DFT results

| Compound | Theory | Remark | Result |
|---|---|---|---|
| non-crystalline Si0.78Mg0.22O0.985N0.53 | r2SCAN with HSE06's shift | a learned potential made the glass | calculated Tauc gap 5.34 eV; refractive index at 633 nm 1.717 |
| non-crystalline (ZnO)0.344(SiO2)0.322(In2O3)0.111(WO3)0.222 | r2SCAN with HSE06's shift | a learned potential made the glass | calculated Tauc gap 4.29 eV; refractive index at 633 nm 1.795 |
| non-crystalline Si0.66Y0.25Al0.09O1.012N0.545 | r2SCAN with HSE06's shift | a learned potential made the glass | calculated Tauc gap 4.98 eV; refractive index at 633 nm 1.830 |
| amorphous Ge50Si11Se39 | r2SCAN with HSE06's shift | a learned potential made the glass; this method failed a lab check: Tauc gap, between like materials | calculated Tauc gap 0.888 eV |